Calculated properties

compound; symmetry; system; functional; remark; result
4H-carborundum; -; substitutional beryllium impurity at the silicon site complexed with a substitutional oxygen impurity at the carbon site (BeSi–OC), 4H polytype, charge 0, on the C site with 4 Si at 1.88 to 1.90 Å and the Si site with 4 C at 1.88 to 1.89 Å, atom: Be with 3 C at 1.79 to 1.80 Å, part of the defect; r²SCAN ΔSCF; such values missed their lab check, which had only other elements; Be 1s core-level shift with respect to Be_Si in the -2 charge state 1.47 eV
alpha-gallium mononitride; -; substitutional beryllium impurity at the gallium site complexed with hydrogen at an interstitial site (Be_{Ga}–H_{i}), charge 0, atom: Be with 3 N at 1.70 Å, part of the defect; HSE06 ΔSCF on r²SCAN geometries; such values missed their lab check, which had only other elements; Be 1s core-level shift with respect to Be_Ga in the -1 charge state 0.81 eV
beta-gallium sesquioxide; -; substitutional beryllium impurity at the gallium site complexed with a substitutional titanium impurity at the gallium site (BeGa–TiGa), charge 0, on the Ga site with 4 O at 1.84 to 1.87 Å and the Ga site with 6 O at 1.94 to 2.08 Å, atom: Be with 4 O at 1.61 to 1.87 Å, part of the defect; PBEsol ΔSCF on r²SCAN geometries; such values missed their lab check, which had only other elements; Be 1s core-level shift with respect to Be_Ga in the -1 charge state 0.58 eV
zinc-blende GaAs; F-43m; As on Ga's site next to Be on Ga's site, charge +1, atom: Be with 4 As at 2.27 to 2.34 Å, part of the defect; r²SCAN ΔSCF; "such values missed their lab check, which had only other elements; one k-point can split like atoms by about 0.3 eV; less sure, as charge may have moved towards the hole"; Be 1s core-level shift with respect to Be_Ga in the -1 charge state 0.53 eV